Mg3ZnGe2O8 [P-3m1]
functional: PET-OMat-S+D3(BJ) (machine-learned potential)
K0: 117 GPa